First-principles data

Compound & Case & Functional & Remark & Base-10 logarithm of the TiN(100)-to-Si$_3$N$_4$ uptake rate ratio at 150 °C & Base-10 logarithm of the TiN(100)-to-Si$_3$N$_4$ uptake rate ratio at 250 °C & Base-10 logarithm of the TiN(100)-to-Si$_3$N$_4$ uptake rate ratio at 350 °C \\
\hline
bare TiN(100) surface relative to an amorphous Si$_3$N$_4$ surface with NH$_2$ and NH densities of 4.3 and 4.3 nm⁻² & initial uptake of bis(ethylcyclopentadienyl)ruthenium after the inhibitor acetic acid (100 Pa; a layer with a one-molecule gap in each cell wherever it stays), precursor at 10 Pa & transition-state theory on rev-vdW-DF2//r2SCAN+rVV10 (no better than guessing on published processes) & this method missed its lab check on sticking probabilities; first steps on ideal surfaces, not a film's selectivity; one patch of a glass that a learned potential made; the slab has a lower form; this approach missed its lab check on selectivity; uptake on Si3N4 is rough; uptake on TiN(100) is rough & 19.1 & 15.5 & 13.1 \\